We ran r²SCAN on hexagonal RbSr2AsI2 (P-6m2, No. 187) and found that its theoretical least direct gap is 1.23 eV.
When Mg3IrO5 (P-1) is calculated with r²SCAN, the density is 6.00 g/cm³, the energy above competing phases is 88 meV/atom and the cohesive energy is 5.15 eV/atom.
When FeOsO4 (P21212) is calculated with r²SCAN, the magnetisation is 0.00 T.
We ran r²SCAN on cubic MgAu2Al (Fm-3m, No. 225) and found that its theoretical band gap is 0.00 eV.
When rhombohedral Ga2TeSe (R3m, No. 160) is calculated with G0W0 from r2SCAN (with r2SCAN's spin-orbit coupling added), the theoretical least direct gap by G0W0 with spin-orbit coupling is 1.38 eV and the theoretical excess of the least direct gap over the band gap by G0W0 with spin-orbit coupling is 0.00 eV.
We ran r2SCAN+rVV10 on tetragonal MgTaSbO6 (P4_2nm, No. 102) and found that its net magnetic moment is 0.00 μB per atom.
We ran r2SCAN+rVV10 on tetragonal Zn2OSe (I-42d, No. 122) and found that its volume is 16.2 Å³ per atom.
When YNiCoO4 (P21/m) is calculated with r2SCAN+U, the largest atomic moment is 1.65 μB, the magnetisation is 0.00 T and the lead of parallel spins over the best other order is -54 meV per magnetic atom.
When cubic Mn4C3N (P-43m, No. 215) is calculated with r²SCAN, the density is 5.31 g/cm³, the energy above competing phases is 403 meV/atom, the cohesive energy is 4.88 eV/atom and the states at Fermi level is 0.43 per eV per atom.
We ran G0W0 with spin-orbit coupling on rhombohedral antimony dioxide (R3m, No. 160) and found that its theoretical band gap is 3.35 eV. In experiments on SbO2 (phase not stated), the optical gap is 2.95 eV (UV spectroscopy).
When tetragonal V2Fe4BeSi (P4/mmm, No. 123) is calculated with r²SCAN, the density is 7.23 g/cm³, the energy above competing phases is 23 meV/atom, the cohesive energy is 4.82 eV/atom and the states at Fermi level is 0.02 per eV per atom.
We ran r2SCAN+U on TiV2O6 (P42/mnm) and found that its density is 4.52 g/cm³.
We ran HSE on hexagonal Fe3GaIr2O9 (P6_3/mcm, No. 193) and found that its theoretical least direct gap is 1.25 eV.
We ran r²SCAN on rhombohedral Tb2Mo2Fe15 (R-3m, No. 166) (remark: 4f moments left out) and found that its net magnetic moment is 1.91 μB per atom.
We ran r2SCAN+U on monoclinic Co2Fe6VO8(PO4)3 (C2, No. 5) and found that its formation energy is -2.00 eV per atom.
When cubic Co5Ni3 (Pn-3m, No. 224) (u: 6.6, double counting: fixed, bands: pbesol, kelvin: 600) is calculated with PBEsol+DMFT at 600 K with U = 6.6 eV and a fixed double counting, paramagnetic, the paramagnet's gap by DMFT is 0.0 eV, the mass enhancement by DMFT is 3.88, the electronic heat capacity coefficient γ by DMFT, per formula unit is 422.2 mJ/(mol K²), the paramagnet's largest lasting local moment along one axis by DMFT is 1.33 μB and the largest instantaneous local moment along one axis by DMFT is 1.78 μB.
When orthorhombic YScF6 (Pmn2_1, No. 31) is calculated with r2SCAN+rVV10, the theoretical band gap is 6.65 eV.
We ran r2SCAN+U on orthorhombic NiGaF5 (C222_1, No. 20) and found that its density is 4.83 g/cm³ and its energy above competing phases is 18 meV/atom.
We ran r²SCAN on L12 Pd3Sn and found that its bulk modulus is 167 GPa.
When trigonal CaAlIO6 (P312, No. 149) is calculated with r²SCAN, the volume is 12.2 Å³ per atom.
We ran r²SCAN on monoclinic Mo3Al4B2 (C2/m, No. 12) and found that its density is 6.04 g/cm³, its energy above competing phases is 66 meV/atom, its cohesive energy is 5.23 eV/atom and its states at Fermi level is 0.31 per eV per atom.
When monoclinic Al4SiC2 (Pm, No. 6) is calculated with r²SCAN, the formation energy is -0.07 eV per atom.
When tetragonal ThMn2GeSi (I4mm, No. 107) is calculated with r²SCAN, the formation energy is -0.61 eV per atom.
We ran r²SCAN on Ga3AlO3 (P-1) and found that its density is 4.99 g/cm³, its energy above competing phases is 79 meV/atom, its cohesive energy is 4.81 eV/atom and its states at Fermi level is 0.06 per eV per atom.